| Formula | Case | Functional | Remark | Charge state at the electrode Fermi level [e] | Electrons donated by the defect to the electrode (Bader) | Shortest distance between Hf atoms across the vacancy [Å] |
|---|---|---|---|---|---|---|
| oxygen vacancy in TiN(001)/monoclinic HfO2(010)/TiN(001) capacitor stack with 7.5 nm⁻² of additional oxygen | monoclinic HfO2 region, 9.2 Å away from the last atomic plane of the electrode at interface 2, bonded to 3×Hf, 9.4×10¹³ cm⁻² | DFT-r2SCAN | one site in one model; another charge is nearly as low | 1 | 0.34 | 3.42 |